Computed values

1. Ba2YScTe5 (Cmc21): r²SCAN+rVV10 shifted to the HSE06 gap refractive index at long wavelengths 2.72, electronic permittivity 7.38, refractive index at 589 nm 3.22, birefringence at long wavelengths 0.092, birefringence at 589 nm 0.172, onset of direct absorption at 1 per μm 2.16 eV
2. LiYUSe4 (Imma): r²SCAN+rVV10 shifted to the HSE06 gap refractive index at long wavelengths 2.32, electronic permittivity 5.37, refractive index at 589 nm 2.49, birefringence at long wavelengths 0.115, birefringence at 589 nm 0.229, onset of direct absorption at 1 per μm 2.32 eV